Task: estimate the rev-vdW-DF2//r2SCAN+rVV10 result for the reaction O-H* + MoCl5 → O-MoCl4* + HCl at a full inhibitor layer of ethanethiol (bound by EtSH + OH* → C2H5S* + H2O; 4.5 per nm²), less one molecule per cell, on amorphous Al2O3 film surface with an areal OH density of 7.2/nm² (1.11 nm² cell) (remark: not checked against measurements; one patch of a glass that a learned potential made; the slab has a lower form).
Answer: apparent activation energy relative to the separated reactants -0.54 eV, activation energy Ea referenced to the adsorbed state 0.75 eV, change in transition-state energy due to the inhibitor (inhibited − uninhibited, most favorable site on each) 0.47 eV, reaction energy with the products still adsorbed, referenced to the separated reactants -1.23 eV and reaction energy to the fully separated products, referenced to the separated reactants -1.01 eV

Q: What does r2SCAN+rVV10 give for the reaction O-H* + Hf(OtBu)4 → O-Hf(OtBu)3* + tBuOH (Hf(OtBu)4 = tetrakis(tert-butoxo)hafnium) at a full inhibitor layer of bis(dimethylamino)dimethylsilane (bound by SiMe2(NMe2)2 + H* → SiC4H12N* + C2H7N; 2.1 per nm²), less one molecule per cell, on amorphous SiO2 film surface with an areal OH density of 4.1/nm² (1.45 nm² cell) (remark: not checked against measurements; one patch of a glass that a learned potential made; the reference layer relaxed to a lower form; the slab has a lower form)?
A: The apparent activation energy relative to the separated reactants is -0.49 eV, the reaction energy with the products still adsorbed, referenced to the separated reactants is -0.89 eV and the reaction energy to the fully separated products, referenced to the separated reactants is -0.57 eV.

Q: What does HSE06-D3(BJ)//r2SCAN+rVV10 give for the reaction [CHO2]* + Hf(NMe2)4 → NMe2* + [CHO2]Hf(NMe2)3 (Hf(NMe2)4 = tetrakis(dimethylamido)hafnium) at a full inhibitor layer of HCOOH (bound by HCOOH + NH2* → CHO2* + NH3; 4.3 per nm²), less one molecule per cell, on amorphous Si3N4 with 4.3 NH2 and 4.3 NH per 100 Å² of surface (1.16 nm² cell) (remark: not checked against measurements; an unconfirmed saddle; its edge-sharing tetrahedra may be unusually reactive; one patch of a glass that a learned potential made; the slab has a lower form)?
A: The apparent activation energy relative to the separated reactants is -0.02 eV and the activation energy Ea referenced to the adsorbed state is 1.10 eV.

Task: estimate the optB88-vdW//r2SCAN+rVV10 result for the reaction [C6H15O3Si]* + Ru(PhEt)(Et-chd) → [C6H15O3Si]Ru(PhEt)* + Et-chd (Ru(PhEt)(Et-chd) = (1-ethyl-1,4-cyclohexadiene)(ethylbenzene)ruthenium) at a full inhibitor layer of trimethoxy(propyl)silane (bound by Si(nPr)(OMe)3 → SiC6H15O3* + ½ H2; 1.9 per nm²), less one molecule per cell, on bare Ru(0001) surface (1.57 nm² cell) (remark: not checked against measurements; from a constrained structure, not a true saddle; the constraint may raise the top).
Answer: apparent activation energy relative to the separated reactants 1.82 eV and activation energy Ea referenced to the adsorbed state 3.36 eV